{"formula": "AuPd₂", "sg": "I4/mmm, no. 139", "case": "Cd(Au) defect, 1/9 substitution", "xc": "BEEF-vdW", "remark": "doubtful: it includes the strain energy of another functional's geometry", "substitution energy [eV]": -0.9}
{"formula": "ordered InAs₀.₄Sb₀.₆", "sg": "Cm, no. 8", "case": "Si(Sb) defect (site 2 of 3), 1/9 substitution", "xc": "HSE", "remark": "doubtful", "substitution energy [eV]": 1.5}